K3Cs3H4F2 [C2] by HSE12s (remark: doubtful) => average electron effective mass 0.78 m₀
MgHg3CdSe5 [Imm2] by r²SCAN => photon energy at which the absorption coefficient reaches 10 μm⁻¹ 1.970 eV, R(589 nm) 27.72 %, n(589 nm) 3.099, k (589 nm) 0.591, n(193 nm) 1.959, k (193 nm) 1.471
In4GaAsSb4 [R3m] by rMS-RPBEl => density of states within about 0.2 eV of the Fermi energy 0.069 states/eV per atom
IrCo6Pt [P-6m2] by LDA => density of states within about 0.2 eV of the Fermi energy 1.184 states/eV per atom, spin polarization P close to the Fermi level 0.76 %, Voigt–Reuss–Hill shear modulus 126.6 GPa, modulus of elasticity (Hill average) 326.9 GPa, c11 429.3 GPa, c12 190.5 GPa